Calculated properties

Fe2MoO6 (R3m) by DFT-r2SCAN -> modulus of rigidity (G) 35 GPa, Young's modulus 93 GPa
ScTiMn3Fe (No. 12) by DFT-r2SCAN -> modulus of rigidity (G) 72 GPa, Young's modulus 168 GPa